At the GFN1-xTB (tight binding) level, GeSiC in P3̄m1, trigonal ((0001) plane strained biaxially by -1.2%) shows a density of electronic states g(E) within roughly 0.2 eV on either side of the Fermi level of 0.227 states/eV per atom, a strain energy of 6.131 meV/atom and an average in-plane normal stress (+ tensile, − compressive) of -5.133 GPa.
According to r²SCAN, ZrPd₂NiSi₄ in Pm, monoclinic ((100) plane strained biaxially by +2.25%) has a density of electronic states g(E) within roughly 0.2 eV on either side of the Fermi level of 0.378 states/eV per atom, a strain energy of 8.320 meV/atom and an average in-plane normal stress (+ tensile, − compressive) of 3.766 GPa.
At the r²SCAN level, Sn₂ZrS₄Te₂ in P3̄m1, trigonal (-2.25% [112̄0] uniaxial strain) shows a density of electronic states g(E) within roughly 0.2 eV on either side of the Fermi level of 0.267 states/eV per atom.
According to WC, CoPd₃Ni₄ in I4/mmm, tetragonal has a density of electronic states g(E) within roughly 0.2 eV on either side of the Fermi level of 1.358 states/eV per atom, a degree of spin polarisation around EF of -75.18 % and a maximum atom-resolved spin moment of 1.876 μ_B.
At the HSE06+D3(BJ) level, Sb₃Se₄ in R3̄m, rhombohedral (-3.6% [112̄0] uniaxial strain, lateral dimensions fixed) shows a density of electronic states g(E) within roughly 0.2 eV on either side of the Fermi level of 0.289 states/eV per atom.
At the HSE06 level, USbS in P4/nmm shows a density of electronic states g(E) within roughly 0.2 eV on either side of the Fermi level of 0.136 states/eV per atom, a degree of spin polarisation around EF of 77.99 % and a maximum atom-resolved spin moment of 2.637 μ_B.
At the LDA level, Al5SiS4 in I4/m shows a density of electronic states g(E) within roughly 0.2 eV on either side of the Fermi level of 0.252 states/eV per atom.
At the GGA-PBEsol level, Hf₂OsSi₂ in C2/m, monoclinic shows a density of electronic states g(E) within roughly 0.2 eV on either side of the Fermi level of 0.385 states/eV per atom.
At the HSE06 level, URuGa₅ in P4/mmm, tetragonal (remark: not the ground state) shows a density of electronic states g(E) within roughly 0.2 eV on either side of the Fermi level of 0.374 states/eV per atom and a degree of spin polarisation around EF of 10.06 %.
At the r²SCAN level, Y₃CuAg₂Al₃ in P6̄2m, hexagonal shows a density of electronic states g(E) within roughly 0.2 eV on either side of the Fermi level of 0.477 states/eV per atom.
At the revTPSS level, Zr₅Te₄ in I4/m, tetragonal ((001) plane strained biaxially by -3%) shows a density of electronic states g(E) within roughly 0.2 eV on either side of the Fermi level of 0.572 states/eV per atom.
According to GGA-PBEsol, Sc₄Au₃Cu in P4/mmm, tetragonal ((001) plane strained biaxially by +1.5%) has a density of electronic states g(E) within roughly 0.2 eV on either side of the Fermi level of 0.779 states/eV per atom and an average in-plane normal stress (+ tensile, − compressive) of 2.103 GPa.
According to OFR2, Ni₃Au₂AgBi₂ in Amm2, orthorhombic has a density of electronic states g(E) within roughly 0.2 eV on either side of the Fermi level of 0.576 states/eV per atom.
According to GGA-PBEsol, Y₂Ru₃Li in R3̄m, rhombohedral has a density of electronic states g(E) within roughly 0.2 eV on either side of the Fermi level of 1.030 states/eV per atom.
At the vdW-DF-cx level, B2 IrAl (under 16 GPa) shows a density of electronic states g(E) within roughly 0.2 eV on either side of the Fermi level of 0.258 states/eV per atom and a mean carrier speed at the Fermi energy of 4.642 10⁵ m/s.
At the r²SCAN level, CoSn4 in P4/nbm (+1% biaxial strain in the (001) plane) (remark: doubtful) shows a density of electronic states g(E) within roughly 0.2 eV on either side of the Fermi level of 0.488 states/eV per atom, a strain energy of 2.587 meV/atom and an average in-plane normal stress (+ tensile, − compressive) of 1.772 GPa.
According to HSE06, MnCdAl₂ in I4/mmm, tetragonal (remark: not the ground state) has a density of electronic states g(E) within roughly 0.2 eV on either side of the Fermi level of 0.410 states/eV per atom, a degree of spin polarisation around EF of -25.68 % and a maximum atom-resolved spin moment of 4.322 μ_B.
At the GGA-PBEsol level, LaCuPb in P6₃mc, hexagonal shows a density of electronic states g(E) within roughly 0.2 eV on either side of the Fermi level of 0.194 states/eV per atom.
According to rev-vdW-DF2, VFeNi2 in P4/mmm (+1% biaxial strain in the (001) plane, other dimensions held) (remark: doubtful) has a density of electronic states g(E) within roughly 0.2 eV on either side of the Fermi level of 0.831 states/eV per atom, a mean carrier speed at the Fermi energy of 1.834 10⁵ m/s, a degree of spin polarisation around EF of -87.43 % and a maximum atom-resolved spin moment of 1.509 μ_B.
According to GGA-PBEsol, Nb7Cu in I4/mmm has a density of electronic states g(E) within roughly 0.2 eV on either side of the Fermi level of 1.020 states/eV per atom.
At the GGA-PBEsol level, Ni₂RhAl₅ in P2, monoclinic shows a density of electronic states g(E) within roughly 0.2 eV on either side of the Fermi level of 0.337 states/eV per atom.
At the r²SCAN level, BaSrHg₂P₂ in P3̄m1, trigonal shows a density of electronic states g(E) within roughly 0.2 eV on either side of the Fermi level of 0.591 states/eV per atom.
According to r²SCAN, NiAuSn in F-43m has a density of electronic states g(E) within roughly 0.2 eV on either side of the Fermi level of 0.663 states/eV per atom and a mean carrier speed at the Fermi energy of 6.742 10⁵ m/s.
At the rev-vdW-DF2 level, VPdTe4 in Cm shows a density of electronic states g(E) within roughly 0.2 eV on either side of the Fermi level of 0.647 states/eV per atom, a degree of spin polarisation around EF of 29.09 % and a maximum atom-resolved spin moment of 0.859 μ_B.